| Formula | System | Method | Remark | Result |
|---|---|---|---|---|
| bare GaSb(110) | reaction NH2N(CH3)2(g) → NH2* + N(CH3)2* (dissociative adsorption; NH2 goes to the Sb atom and N(CH3)2 to the Ga atom) at two bonded surface atoms (bare Ga and bare Sb), lateral cell area of 1.58 nm² | r²SCAN+rVV10 | its electronic state is in doubt | zero-point correction to the activation barrier (from the adsorbed state) -0.12 eV; zero-point correction to the transition-state energy (relative to the separated reactants) -0.04 eV |
| otherwise clean Ge(001)-2×1 with in-plane strain ε∥ = −1.5% | reaction SiH2Cl* → SiH2* + Cl* (decomposition of an adsorbed fragment; the group's Cl moves to a surface Ge atom that is three or more bonds from its site, and its Si atom bonds to a surface Ge atom that is two bonds from its site) at the two atoms of one dimer (Ge-SiH2Cl and Ge-Cl), lateral cell area of 2.48 nm² | r²SCAN+rVV10 | the reference surface relaxed to a lower form | zero-point correction to the activation barrier -0.05 eV |
| α-cristobalite SiO2(101) slab terminated by 4.9 single Si–OH groups per nm² of surface | etch step (*NH)Si(CH3)3 + HF(g) + H2O(g) → *NH2 + H2O(g) + SiF(CH3)3(g) (HF breaking the last Si-N back bond, with H2O as the proton's relay), 1.63 nm² slab model | r²SCAN+rVV10 | - | zero-point correction to the activation barrier (from the adsorbed state) 0.00 eV; zero-point correction to the transition-state energy (relative to the separated reactants) 0.20 eV; zero-point correction to the reaction energy (from the separated reactants to the separated products) 0.09 eV |
| hydroxylated rutile SnO2(110) with terminal OH at 4.7 nm⁻² and bridging OH at 4.7 nm⁻² | reaction OH* + AcOH → OAc* + H2O (surface group's replacement), lateral cell area of 1.29 nm² | r²SCAN+rVV10 | sensitive to the slab's thickness | zero-point correction to the activation barrier (from the adsorbed state) -0.08 eV; zero-point correction to the transition-state energy (relative to the separated reactants) -0.03 eV; zero-point correction to the adsorption energy before reaction 0.05 eV; zero-point correction to the reaction energy (from the separated reactants to the separated products) -0.07 eV |
| clean InN(10-10) | reaction Al(CH3)3(g) → Al(CH3)2* + CH3* (dissociative adsorption; Al(CH3)2 goes to the N atom and CH3 to the In atom) at two top atoms that face each other across a trough (bare In and bare N), 1.61 nm² cell | r²SCAN+rVV10 | - | zero-point correction to the activation barrier (from the adsorbed state) -0.01 eV; zero-point correction to the transition-state energy (relative to the separated reactants) 0.01 eV; zero-point correction to the adsorption energy before reaction 0.02 eV; zero-point correction to the reaction energy (from the separated reactants to the product) 0.02 eV |
| uncovered TiN(100) surface | reaction TaCl5 → TaCl4* + Cl* (dissociative adsorption), lateral cell area of 1.16 nm² | r²SCAN+rVV10 | - | zero-point correction to the activation barrier (from the adsorbed state) -0.01 eV; zero-point correction to the transition-state energy (relative to the separated reactants) 0.04 eV; zero-point correction to the adsorption energy before reaction 0.05 eV; zero-point correction to the reaction energy (from the separated reactants to the product) 0.04 eV |
| fluorinated (111) facet of bixbyite In2O3 carrying 3.4 F per square nanometre | ligand transfer F* + SOCl2 → Cl* + SOFCl, which hands Cl to a top In atom (originally bonded to 3 O and 3 F), A = 1.78 nm² per surface cell | r²SCAN+rVV10 | the reagent may bind far more strongly at the surface's O | zero-point correction to the activation barrier (from the adsorbed state) 0.00 eV; zero-point correction to the adsorption energy before reaction 0.03 eV |
| otherwise clean InSb(110) | reaction H2(g) + CH3* → H* + CH4(g) (exchange with a surface group; the molecule's H atom bonds to the surface group's C atom, and the rest of the molecule stays on the surface) at a surface In atom, a neighbouring Sb bears H, 1.80 nm² cell | r²SCAN+rVV10 | - | zero-point correction to the activation barrier (from the adsorbed state) 0.01 eV; zero-point correction to the transition-state energy (relative to the separated reactants) 0.06 eV; zero-point correction to the adsorption energy before reaction 0.05 eV; zero-point correction to the reaction energy (from the separated reactants to the separated products) 0.14 eV |